Calculated properties

Crystal  Space group  Case  Method  Remark  Result
m-HfO2  -  Y-W pair (Y(Hf)–W(Hf)), charge +1, atom: Y with 7 O at 2.15 to 2.37 Å, part of the defect  r2SCAN ΔSCF  such values missed their lab check, which had only other elements  Y 3d BE shift referenced to the yttrium-on-hafnium defect with charge -1 0.61 eV; Y 3d BE shift due to initial-state effects, relative to the Y-on-Hf defect at q = -1 0.62 eV; final-state relaxation contribution to the Y 3d BE shift (reference: Y on the Hf sublattice at charge -1) -0.01 eV
low-cristobalite SiO2(101) (single-silanol coverage: 4.9 nm⁻²)  -  band of the O-H stretch of OH bonded to Hf (the 2nd highest in wavenumber of 3 such; one mode per cell) at the reacting site before the step Hf-O-H* + SiH(NMe2)3 → Hf-O-SiH(NMe2)2* + HNMe2 (earlier: HfCl4 binds at O-H and loses Cl as HCl, then H2O replaces the grafted group's Cl with OH, releasing HCl (three times)), cell area 1.6 nm²  r2SCAN+rVV10  not checked against measurements  integrated IR absorption intensity per cell, polarised along the surface normal 0.3 km/mol
alpha-Al2O3  R-3c  Re on Al's site, charge -1, spin 1/2, about C1 symmetry, nucleus: O with 3 Al at 1.79 to 1.94 Å and 1 Re at 2.08 Å, 2.08 Å from the atom with the most spin  r2SCAN on HSE06 geometries  in a test radical the isotropic part was over 25% off the all-electron value  ¹⁷O isotropic hyperfine coupling constant -2.26 MHz; ¹⁷O anisotropic HFCC A_aniso (A∥ = A_iso + 2A_aniso) -5.46 MHz
O diffusion along the Σ5 (001) twist grain boundary in bcc Mo  -  -  DFT-PBEsol  the same calculation in r2SCAN missed its lab check; the path in the bulk is nearly flat, and its top is unsure  activation energy in the easiest direction minus the bulk value 0.95 eV; ΔQ + E_seg for the direction of lowest activation energy, with ΔQ = Q_gb − Q_bulk -1.63 eV